Simulation summary

ordered Ge0.375Si0.625 [No. 121] / GFN1-xTB (tight binding) / volume: 22.8 Å³/atom